Calculated properties

tetragonal Mn$_5$Ta$_4$Sc [No. 123] by r2SCAN meta-GGA → unscreened intraband plasma energy 3.63 eV, minimum unscreened plasma energy over polarizations 1.82 eV, position of the lowest plasmon resonance 20.50 eV, solar absorptance of an opaque sample 44 %, VLT (10 nm film) 18 %, width of the energy range where the principal components of Re ε differ in sign 0.00 eV
orthorhombic Bi$_4$Zn$_3$Ca$_2$ [No. 64] by r²SCAN+rVV10 → unscreened intraband plasma energy 3.14 eV, minimum unscreened plasma energy over polarizations 1.64 eV, position of the lowest plasmon resonance 12.68 eV, solar absorptance of an opaque sample 43 %, VLT (10 nm film) 14 %, width of the energy range where the principal components of Re ε differ in sign 0.00 eV